Simulation summary

ordered K₀.₅Na₁.₅PtH₂ [P-4m2] by LDA (remark: doubtful) → directionally averaged hole effective mass (harmonic mean) 5.493 m₀